hexagonal titanium diboride | HSEsol+SOC | calculated bandgap 0.00 eV [measured: band gap = 0 eV (a metal, no gap)]